Calculated properties

methylated amorphous SiO2 with 2.8 Si-CH3/nm² and 1.4 OH/nm² (model of SiOCH), reaction O-H* + SiPh(OMe)3 → O-SiPh(OMe)2* + MeOH (SiPh(OMe)3 = trimethoxy(phenyl)silane), A = 1.45 nm² per cell | optB88-vdW//r²SCAN+rVV10 (remark: r2SCAN+rVV10 missed its lab check on barriers; one patch of a glass that a learned potential made; the slab may have a lower form) | activation barrier (from the adsorbed state) 1.38 eV | transition-state energy (relative to the separated reactants) -0.05 eV
ZB AlN:Zn,O (2.08% of cations replaced by Zn, 2.08% of anions by O), zero stress, one Al47ZnN47O special quasirandom structure (SQS) | r²SCAN+rVV10 | mean Bader charge of Al 2.49 e | mean Bader charge of Zn 1.08 e | mean Bader charge of N -2.48 e | mean Bader charge of O -1.73 e
AlN, Re-on-Al substitution, lowest-energy configuration for each charge state | r²SCAN (remark: not checked against measurements) | transition level above valence band (+1/0) 2.71 eV | pressure coefficient of the transition level's height above the valence band (+1/0) -1 meV/GPa | pressure coefficient of the transition level's depth below the conduction band (+1/0) 43 meV/GPa
non-crystalline Al2O3 with 7.2 surface OH groups per square nanometer, reaction O-H* + Mo(PhEt)2 → O-Mo(PhEt)(PhEt·H)* (Mo(PhEt)2 = bis(ethylbenzene)molybdenum) at a full inhibitor layer of bis(dimethylamino)dimethylsilane (bound by SiMe2(NMe2)2 + H* → SiC4H12N* + C2H7N; 1.8 per nm²), A = 1.11 nm² per cell | r²SCAN+rVV10 (remark: a spectator ligand has slipped on or left its metal; an unconfirmed saddle; one patch of a glass that a learned potential made; the slab has a lower form) | reacting H-C distance at the transition state 1.38 Å | reacting Mo-O distance at the transition state 2.13 Å | reacting O-H distance at the transition state 1.45 Å | reacting Mo-C distance at the transition state 2.16 Å
adsorbate-free NiO(100), top Ni atom (originally bonded to 5 O) carrying 2 CH3COO (the surface has 2 H on its O atoms), surface area of 1.38 nm² per cell | r²SCAN+rVV10 | Bader charge of the Ni atom 1.25 e | total Bader charge of the ligands -1.41 e | outward displacement of the Ni atom 1.08 Å | length of the Ni atom's shortest bond to the surface 1.96 Å | number of the Ni atom's remaining bonds to the surface 2
Mo (Im-3m), r2SCAN structure | r²SCAN + Boltzmann transport with a constant relaxation time (remark: this method missed its lab check on Hall coefficients for a constant mean free path; the mean Hall coefficient's sign depends on the scattering that is assumed) | ordinary weak-field Hall coefficient at 295 K (negative if electron-like) 0.875 ×10⁻¹⁰ m³/C
bare RuAl (110) substrate, surface Ru atom (bonded to 6 Al and 4 Ru, and to O of the adsorbate; level with the adsorbate-free surface's top heavy atom) beside reacted Si(OEt)4 (split into C6H15O3Si (on Al and Ru) and C2H5O (on Al and Ru)), surface coverage 1.00 nm⁻² | r²SCAN on r²SCAN+rVV10 geometries (remark: other products may be lower) | Bader charge of Ru (ground state) -1.55 e | Bader charge of Ru (with the core hole, counting its charge) -1.42 e
bare Pt(111), reaction Ru(tmm)(CO)3 → Ru(tmm)(CO)2* + CO* (Ru(tmm)(CO)3 = tricarbonyl(trimethylenemethane)ruthenium) at a full inhibitor layer of ethanol (bound by EtOH → C2H5O* + ½ H2; 4.2 per nm²), less one molecule per cell,, 1.67 nm² cell | optB88-vdW//r²SCAN+rVV10 (remark: not checked against measurements) | reaction energy (from the separated reactants to the adsorbed products) -0.18 eV
gas-phase reaction Ge(OEt)4 + HF → GeF(OEt)3 + EtOH | ωB97M-V//PBE0-D3(BJ) (remark: not checked against measurements) | reaction enthalpy at 298 K -20.6 kJ/mol | Gibbs energy of reaction at 298 K and 1 bar -36 kJ/mol | Gibbs energy of reaction at 500 K and 1 bar -47 kJ/mol | Gibbs energy of reaction at 700 K and 1 bar -59 kJ/mol
N–Br pair (neutral atoms, isolated), ΔE = E_pair − ΣE_atom, lowest electronic state identified | scalar-relativistic ωB97M-V (remark: not checked against measurements) | interaction energy (0.9 Å apart) 67.15 eV | interaction energy (1 Å apart) 38.25 eV | interaction energy (1.1 Å apart) 20.79 eV | interaction energy (1.2 Å apart) 10.43 eV | interaction energy (1.3 Å apart) 4.390 eV | interaction energy (1.4 Å apart) 0.951 eV
amorphous In-Ga oxide (In:Ga = 1:2), O atom (bonded to 3 Ga; 3.52 Å from the defect) at interstitial H (charge +1; as a hydroxyl; nearest metals Ga at 2.5 Å, Ga at 2.6 Å, In at 2.7 Å, Ga at 2.7 Å and In at 2.9 Å) | r²SCAN (remark: not checked against measurements; a learned potential made the glass; includes a lasting rearrangement of the glass; without the cell's charged background, about 0.2 eV higher per unit of positive charge; with the core hole its sign may differ) | initial-state O 1s binding-energy shift (relative to its element's mean in the defect-free film) 0.45 eV | initial-state O 1s binding-energy shift (relative to the same atom without the defect) 0.18 eV
Co–Ta pair (neutral atoms, isolated), ΔE = E_pair − ΣE_atom, lowest electronic state identified | scalar-relativistic PBE0 (remark: not checked against measurements) | interaction energy (0.7 Å apart) 687.9 eV | interaction energy (0.8 Å apart) 378.9 eV | interaction energy (0.9 Å apart) 215.3 eV
the reaction WBr5* → WBr4* + Br* on Si-terminated tetragonal WSi2(112) | optB88-vdW//rev-vdW-DF2 (remark: the same calculation in rev-vdW-DF2 missed its lab check; the barrier may be too low, as DFT didn't follow the whole path) | activation barrier from the adsorbed reactant 0.09 eV | energy of the transition state relative to the gas-phase reactant -3.29 eV
vacancy-compensated Ba-doped Pca2₁ ZrO2, Ba on 3.12% of cation sites and vacancies on 1.56% of O sites, (001) film, equibiaxial strain 0%, one SQS realization (Zr31BaO63), lowest unconstrained path found for polarization switching in 32 f.u. | DFT-LDA (remark: not checked against measurements) | switching barrier 34.8 meV per formula unit
solution-phase oxidation by HO2⁻ of the Si–Si linkage in SiHF2–SiH3 (a cluster mimicking silicon, with water as solvent), with 3 extra water molecules treated explicitly, 1 mol L⁻¹ etchant, oxidation via a multistep mechanism | ωB97M-V/SMD//B3LYP-D4 (remark: this method missed its lab check; the vibrations don't confirm a saddle) | Gibbs energy of the third transition state relative to the separated reactants (Si-O forms and Si-O breaks, 25 °C) 13.2 kJ/mol
TiO2 (anatase, 8 f.u. cell, 1 Hf in place of Ti), (101) film at -2% biaxial strain, space group Cm, the ideal anatase cell's axes, single domain at 0 K and fixed strain | DFT-LDA (remark: the same calculation in r2SCAN+rVV10 missed its lab check; r2SCAN+rVV10 missed a lab check of how strain shifts anatase's soft mode) | polarization induced by 1 MV/cm (normal to the film, in the softer sense) 5.68 μC/cm² | energy density stored at 1 MV/cm (normal to the film, in the softer sense) 2.88 J/cm³
CO adsorbed on Ge(100)-(2×1), with one OH and one H on each dimer, and every OH on the same side of the row, coverage 0.78 per nm², intact | rev-vdW-DF2//r²SCAN+rVV10 (remark: not checked against measurements; at best metastable, as a reacted form is lower in r2SCAN+rVV10) | adsorption energy (negative if bound) -0.20 eV
clean tungsten (110) surface, tetrakis(dimethylamido)hafnium adsorbed on a full inhibitor layer of butanoic acid (bound by nPrCOOH → C4H7O* + O* + ½ H2; 4.0 per nm²), A = 1.48 nm² per cell | transition-state theory on optB88-vdW//r²SCAN+rVV10 (remark: not checked against measurements; with estimated vibrations) | Arrhenius activation energy of molecular desorption (250 °C) 1.08 eV | log10 of the rate constant of molecular desorption in s⁻¹ (150 °C) 6.2 | log10 of the rate constant of molecular desorption in s⁻¹ (250 °C) 8.7 | log10 of the rate constant of molecular desorption in s⁻¹ (350 °C) 10.3
monoclinic Ga2O3, interstitial Na | r²SCAN with HSE06 band edges + a hydrogenic model with r²SCAN's band mass (remark: a lower state may be missing; the host's gap may be too narrow) | transition level above valence band (+1/0) 4.17 eV | transition level below conduction band (+1/0) 0.03 eV
the reaction Si2H6* → 2 SiH3* on Si-terminated CoSi2(111) precovered with 16.1 Si per nm², 1.12 nm² cell | r²SCAN+rVV10//rev-vdW-DF2 (remark: not checked against measurements) | reaction energy (each species adsorbed separately) -1.41 eV
gaseous InH(OH2), name: aquahydridoindium | ωB97X-D3(BJ) | In-H distance (center to ligand) 1.880 Å | In-O distance 2.654 Å | H-In-O angle 70 degrees
zinc-blende Si0.5Ge0.5, silicon–germanium divacancy, an ordered alloy, charge +1, spin 1/2, about Cs symmetry, nucleus: Si with 4 Ge at 2.40 Å, 11.74 Å from the atom with the most spin | DD-PBE0 on HSE06 geometries | net spin on the atom (in its Voronoi cell) 0.008 electrons
amorphous HfO2 with 6.7 F per nm², reaction HfCl* + F* + SiCl4(g) → HfCl2* + SiFCl3(g) at a top Hf atom (originally bonded to 5 F and 1 O), 1.19 nm² cell | r²SCAN+rVV10 (remark: not checked against measurements; a state may be metastable; one patch of a glass that a learned potential made; the surface is metastable, as it has a lower form) | reaction energy of the ligand's uptake -0.29 eV
isolated Ti atom on substrate-free 1T-HfS2 single layer with a cross-layer S vacancy pair on nearest-neighbour top and bottom sites | r²SCAN+rVV10 (remark: not checked against measurements; the highest hop lies on one face, not in the crossing) | barrier to pass through the sheet from where it lands 1.94 eV
a Ga dangling bond (backed by two As and one O) near the interface of Al2O3 on cation-terminated In0.5Ga0.5As(001), 0.5 Å into the In0.5Ga0.5As from interface 2, the lower cation-terminated (001) face of In0.5Ga0.5As against Al2O3, total charge 0, reaction: Ga-H + H2O → Ga-OH + H2 | HISS (remark: one path at one site in one model; an end point may not be fully relaxed; the path dips below its end; the products have a lower arrangement; not checked against measurements) | energy of the final state relative to the neutral passivated site alone and H2O in the gas 0.12 eV
hexagonal La2O3 (P-3m1), F-on-O substitution, Wyckoff 1a site, coordinated by 6 La and 6 O, mean neighbour distance 2.94 Å | HSE (remark: a lower state may be missing; a further charge may be stable; this method missed its lab check) | highest stable charge 1 e
bixbyite In2O3 (Ia-3), Y on In's site, in its lowest form at each charge | DD-r²SCAN (remark: not checked against measurements) | transition level above valence band (+1/0) 0.58 eV | pressure coefficient of the transition level's height above the valence band (+1/0) -13 meV/GPa | pressure coefficient of the transition level's depth below the conduction band (+1/0) 49 meV/GPa
polar orthorhombic (Pca21) Hf0.5Zr0.5O2 with Al on 12.5% of the cation sites and F on 6.25% of the anion sites, zero stress, one Hf14Zr14Al4O60F4 special quasirandom structure (SQS) | r²SCAN+rVV10 (remark: a more distorted form of the stress-free polar phase is lower) | mean static permittivity (at fixed strain) 24.3 | static permittivity along the long axis a (at fixed strain) 19.2 | static permittivity along b (at fixed strain) 24.0 | static permittivity along the polar axis c (at fixed strain) 29.7
uncoated Cu2O(111) substrate, ordered monolayer of the carboxylic acid C7H5F9O2 (R-COOH → RCOO* + H*, R = 1H,1H,2H,2H-perfluorohexyl, H* on a surface anion), areal density 2.15 nm⁻², 2-molecule supercell | rev-vdW-DF2 (remark: this kind of calculation missed its lab check; such changes were mostly too negative; a non-stoichiometric surface may be more stable; protons moved, so the layer isn't quite the equation's product; includes a rearrangement of the surface) | change in work function on coating (the step in the vacuum level, with no band bending) -0.44 eV
In-Ga-Zn oxide (amorphous, 2:2:1 metal atomic ratio), O atom (bonded to 1 Ga and 2 Zn at 1.82 to 1.94 Å), no defects, quench #8 | r²SCAN (remark: such values missed their lab check; a learned potential made the glass) | quadrupole coupling C_Q of ¹⁷O 4.65 MHz | field-gradient asymmetry η 0.30
bare Ir(111), Cl atom (bonded to Ti) of intact adsorbed TiCl4, coverage 0.98 per nm² | r²SCAN ΔSCF on r²SCAN+rVV10 geometries (remark: its lab check passed, but had no case like this) | core-level Cl 2p3/2 binding energy (from the Fermi level, calibrated to one measured line) 197.75 eV
the reaction Si3H8* → SiH3SiH2* + SiH3* on Si-terminated C54-TiSi2(111) precovered with 8.8 Si per nm², 1.36 nm² cell | harmonic transition-state theory on optB88-vdW//rev-vdW-DF2 (remark: the same calculation in rev-vdW-DF2 missed its lab check on clean surfaces' barriers) | log10 of the forward rate constant in s⁻¹ (200 °C) 2.0 | log10 of the forward rate constant in s⁻¹ (300 °C) 3.8 | log10 of the forward rate constant in s⁻¹ (400 °C) 5.0 | log10 of the backward rate constant in s⁻¹ (300 °C, per site at unit coverages) -3.2 | log10 of the reaction probability per collision from the gas (300 °C) -7.7